Simulation summary

When TaFeOsGa (space group F-43m) is calculated with r²SCAN, the distance to the next valence band is 0.00 eV.

We ran r²SCAN on Nb6CuGa (space group Pm-3) and found that its volume is 17 Å³ per atom.